With r²SCAN shifted to the HSE06 gap, we obtain for gadolinium platinum fluoride (GdPtF$_{7}$) [P2$_{1}$/c, #14] a direct absorption onset at α = 1 μm⁻¹ of 4.87 eV, a calculated absorption onset relative to the band gap of 0.19 eV, a direct absorption onset at α = 10 μm⁻¹ of 6.58 eV, a direct absorption coefficient at 589 nm of 0.00 per μm and an ideal solar cell efficiency for a 0.5 μm thick absorber with direct absorption only of 0.0 %. Calculations on CuTi$_{2}$O$_{2}$(PO$_{4}$)$_{2}$ [P2$_{1}$/c, #14] with r²SCAN shifted to the HSE06 gap yield a direct absorption onset at α = 1 μm⁻¹ of 4.73 eV, a calculated absorption onset relative to the band gap of 0.76 eV, a direct absorption onset at α = 10 μm⁻¹ of 5.65 eV, a direct absorption coefficient at 589 nm of 0.00 per μm and an ideal solar cell efficiency for a 0.5 μm thick absorber with direct absorption only of 0.0 %. Calculations on tellurium(IV) oxide [Pmc2$_{1}$, #26] with r²SCAN+rVV10 shifted to the HSE06 gap yield a direct absorption onset at α = 1 μm⁻¹ of 4.34 eV, a calculated absorption onset relative to the band gap of 0.03 eV, a direct absorption onset at α = 10 μm⁻¹ of 4.79 eV, a direct absorption coefficient at 589 nm of 0.00 per μm and an ideal solar cell efficiency for a 0.5 μm thick absorber with direct absorption only of 0.0 %. Calculations on Rb$_{2}$PdCl$_{3}$F [Amm2, #38] with r²SCAN+rVV10 shifted to the HSE06 gap yield a direct absorption onset at α = 1 μm⁻¹ of 4.06 eV, a calculated absorption onset relative to the band gap of 0.83 eV, a direct absorption onset at α = 10 μm⁻¹ of 4.80 eV, a direct absorption coefficient at 589 nm of 0.00 per μm and an ideal solar cell efficiency for a 0.5 μm thick absorber with direct absorption only of 0.6 %. Calculations on C$_{16}$H$_{12}$FeN$_{8}$ [C2/c, #15] with r²SCAN+rVV10 shifted to the HSE06 gap yield a direct absorption onset at α = 1 μm⁻¹ of 3.39 eV, a calculated absorption onset relative to the band gap of 0.00 eV, a direct absorption onset at α = 10 μm⁻¹ of 3.69 eV, a direct absorption coefficient at 589 nm of 0.00 per μm and an ideal solar cell efficiency for a 0.5 μm thick absorber with direct absorption only of 1.8 %. With r²SCAN+U+rVV10 shifted to the HSE06 gap, we obtain for (NH$_{4}$)$_{2}$Fe(C$_{2}$O$_{4}$)Cl$_{3}$·2H$_{2}$O [P2$_{1}$/m, #11] a direct absorption onset at α = 1 μm⁻¹ of 3.68 eV, a calculated absorption onset relative to the band gap of 0.15 eV, a direct absorption onset at α = 10 μm⁻¹ of 3.83 eV, a direct absorption coefficient at 589 nm of 0.00 per μm and an ideal solar cell efficiency for a 0.5 μm thick absorber with direct absorption only of 0.7 %. With r²SCAN+U shifted to the HSE06 gap, we obtain for CoSb$_{2}$O$_{4}$ [P4$_{2}$/m, #84] a direct absorption onset at α = 1 μm⁻¹ of 3.31 eV, a calculated absorption onset relative to the band gap of 0.31 eV, a direct absorption onset at α = 10 μm⁻¹ of 4.06 eV, a direct absorption coefficient at 589 nm of 0.00 per μm and an ideal solar cell efficiency for a 0.5 μm thick absorber with direct absorption only of 1.9 %. Calculations on RbNa(BH$_{4}$)$_{2}$ [P3m1, #156] with r²SCAN shifted to the HSE06 gap yield a direct absorption onset at α = 1 μm⁻¹ of 7.51 eV, a calculated absorption onset relative to the band gap of 0.03 eV, a direct absorption onset at α = 10 μm⁻¹ of 7.97 eV, a direct absorption coefficient at 589 nm of 0.00 per μm and an ideal solar cell efficiency for a 0.5 μm thick absorber with direct absorption only of 0.0 %. Calculations on AuRb3Te2 [#167] with r²SCAN+rVV10 shifted to the HSE06 gap yield a direct absorption onset at α = 1 μm⁻¹ of 3.43 eV, a calculated absorption onset relative to the band gap of 0.52 eV, a direct absorption onset at α = 10 μm⁻¹ of 3.68 eV, a direct absorption coefficient at 589 nm of 0.00 per μm and an ideal solar cell efficiency for a 0.5 μm thick absorber with direct absorption only of 1.9 %. With r²SCAN+rVV10 shifted to the HSE06 gap, we obtain for thallium trichlorostannate [Cmcm, #63] a direct absorption onset at α = 1 μm⁻¹ of 3.17 eV, a calculated absorption onset relative to the band gap of 0.58 eV, a direct absorption onset at α = 10 μm⁻¹ of 3.43 eV, a direct absorption coefficient at 589 nm of 0.00 per μm and an ideal solar cell efficiency for a 0.5 μm thick absorber with direct absorption only of 3.4 %. Calculations on C$_{4}$H$_{4}$Br$_{4}$O$_{4}$Pb$_{3}$ [Pbcn, #60] with r²SCAN shifted to the HSE06 gap + SOC yield a direct absorption onset at α = 1 μm⁻¹ of 3.55 eV, a calculated absorption onset relative to the band gap of 0.02 eV, a direct absorption onset at α = 10 μm⁻¹ of 3.75 eV, a direct absorption coefficient at 589 nm of 0.00 per μm and an ideal solar cell efficiency for a 0.5 μm thick absorber with direct absorption only of 1.0 %. Calculations on cesium neodymium fluoride (CsNdF$_{4}$) [P4/mmm, #123] with r²SCAN shifted to the HSE06 gap (remark: 4f levels left out) yield a direct absorption onset at α = 1 μm⁻¹ of 8.42 eV, a calculated absorption onset relative to the band gap of 0.55 eV, a direct absorption onset at α = 10 μm⁻¹ of 9.66 eV, a direct absorption coefficient at 589 nm of 0.00 per μm and an ideal solar cell efficiency for a 0.5 μm thick absorber with direct absorption only of 0.0 %. With r²SCAN shifted to the HSE06 gap, we obtain for LiMo2SbO8 [C2/c] a direct absorption onset at α = 1 μm⁻¹ of 2.97 eV, a calculated absorption onset relative to the band gap of 0.18 eV, a direct absorption onset at α = 10 μm⁻¹ of 3.82 eV, a direct absorption coefficient at 589 nm of 0.00 per μm and an ideal solar cell efficiency for a 0.5 μm thick absorber with direct absorption only of 4.7 %. Calculations on RbNbOBr$_{4}$ [C2, #5] with r²SCAN+rVV10 shifted to the HSE06 gap yield a direct absorption onset at α = 1 μm⁻¹ of 2.89 eV, a calculated absorption onset relative to the band gap of 0.02 eV, a direct absorption onset at α = 10 μm⁻¹ of 2.97 eV, a direct absorption coefficient at 589 nm of 0.00 per μm and an ideal solar cell efficiency for a 0.5 μm thick absorber with direct absorption only of 5.9 %. With r²SCAN+U shifted to the HSE06 gap, we obtain for CaCo$_{2}$Si$_{4}$O$_{12}$ [C2, #5] a direct absorption onset at α = 1 μm⁻¹ of 3.04 eV, a calculated absorption onset relative to the band gap of 0.20 eV, a direct absorption onset at α = 10 μm⁻¹ of 3.40 eV, a direct absorption coefficient at 589 nm of 0.00 per μm and an ideal solar cell efficiency for a 0.5 μm thick absorber with direct absorption only of 4.3 %. With r²SCAN+U shifted to the HSE06 gap, we obtain for Mg$_{2}$CrSbO$_{6}$ [P2$_{1}$/m, #11] a direct absorption onset at α = 1 μm⁻¹ of 4.21 eV, a calculated absorption onset relative to the band gap of 0.58 eV, a direct absorption onset at α = 10 μm⁻¹ of 4.77 eV, a direct absorption coefficient at 589 nm of 0.00 per μm and an ideal solar cell efficiency for a 0.5 μm thick absorber with direct absorption only of 0.0 %. With r²SCAN shifted to the HSE06 gap, we obtain for lithium magnesium indium chloride (LiMgInCl$_{6}$) [P$\bar{3}$1c, #163] a direct absorption onset at α = 1 μm⁻¹ of 5.07 eV, a calculated absorption onset relative to the band gap of 0.05 eV, a direct absorption onset at α = 10 μm⁻¹ of 5.33 eV, a direct absorption coefficient at 589 nm of 0.00 per μm and an ideal solar cell efficiency for a 0.5 μm thick absorber with direct absorption only of 0.0 %. With r²SCAN+rVV10 shifted to the HSE06 gap, we obtain for Rb2NaCaCl5 [Cmcm] a direct absorption onset at α = 1 μm⁻¹ of 6.40 eV, a calculated absorption onset relative to the band gap of 0.25 eV, a direct absorption onset at α = 10 μm⁻¹ of 7.15 eV, a direct absorption coefficient at 589 nm of 0.00 per μm and an ideal solar cell efficiency for a 0.5 μm thick absorber with direct absorption only of 0.0 %. Calculations on K2Fe(SO4)F3 [Pbcn] with r²SCAN+U shifted to the HSE06 gap yield a direct absorption onset at α = 1 μm⁻¹ of 4.09 eV, a calculated absorption onset relative to the band gap of 0.01 eV, a direct absorption onset at α = 10 μm⁻¹ of 4.28 eV, a direct absorption coefficient at 589 nm of 0.00 per μm and an ideal solar cell efficiency for a 0.5 μm thick absorber with direct absorption only of 0.0 %. With r²SCAN+U shifted to the HSE06 gap, we obtain for iron(III) titanate [Cmc2$_{1}$, #36] a direct absorption onset at α = 1 μm⁻¹ of 3.83 eV, a calculated absorption onset relative to the band gap of 0.14 eV, a direct absorption onset at α = 10 μm⁻¹ of 4.06 eV, a direct absorption coefficient at 589 nm of 0.00 per μm and an ideal solar cell efficiency for a 0.5 μm thick absorber with direct absorption only of 0.3 %. With r²SCAN+U shifted to the HSE06 gap, we obtain for CoSb3(PO4)6 [P1] a direct absorption onset at α = 1 μm⁻¹ of 3.53 eV, a calculated absorption onset relative to the band gap of 0.05 eV, a direct absorption onset at α = 10 μm⁻¹ of 3.99 eV, a direct absorption coefficient at 589 nm of 0.00 per μm and an ideal solar cell efficiency for a 0.5 μm thick absorber with direct absorption only of 1.1 %. With r²SCAN+rVV10 shifted to the HSE06 gap, we obtain for C$_{18}$H$_{10}$FeN$_{6}$Ni [Pnnm, #58] a direct absorption onset at α = 1 μm⁻¹ of 3.38 eV, a calculated absorption onset relative to the band gap of 0.09 eV, a direct absorption onset at α = 10 μm⁻¹ of 3.66 eV, a direct absorption coefficient at 589 nm of 0.00 per μm and an ideal solar cell efficiency for a 0.5 μm thick absorber with direct absorption only of 1.7 %. Calculations on CoSnF6·6H2O [P-1] with r²SCAN+U+rVV10 shifted to the HSE06 gap yield a direct absorption onset at α = 1 μm⁻¹ of 6.12 eV, a calculated absorption onset relative to the band gap of 1.96 eV, a direct absorption onset at α = 10 μm⁻¹ of 8.09 eV, a direct absorption coefficient at 589 nm of 0.00 per μm and an ideal solar cell efficiency for a 0.5 μm thick absorber with direct absorption only of 0.0 %. Calculations on K$_{4}$BaP$_{2}$S$_{8}$ [Ibam, #72] with r²SCAN+rVV10 shifted to the HSE06 gap yield a direct absorption onset at α = 1 μm⁻¹ of 4.09 eV, a calculated absorption onset relative to the band gap of 0.13 eV, a direct absorption onset at α = 10 μm⁻¹ of 4.37 eV, a direct absorption coefficient at 589 nm of 0.00 per μm and an ideal solar cell efficiency for a 0.5 μm thick absorber with direct absorption only of 0.0 %.